First-principles data

1. amorphous indium zinc oxide with an atomic In:Zn ratio of 2:1, O atom (bonded to 4 In at 2.14 to 2.25 Å), quenched structure 5, no defects: r2SCAN meta-GGA (remark: such values missed their lab check; a learned potential made the glass) ¹⁷O NMR quadrupolar coupling parameter C_Q -2.30 MHz, asymmetry parameter of the nuclear quadrupole interaction 0.30
2. amorphous indium gallium zinc oxide with an atomic ratio of In:Ga:Zn = 1:2:1, O atom (bonded to 1 In, 1 Ga and 2 Zn at 1.89 to 2.30 Å), quenched structure 7, no defects: HSE06 on r²SCAN geometries (remark: such values missed their lab check; a learned potential made the glass) ¹⁷O NMR quadrupolar coupling parameter C_Q -3.47 MHz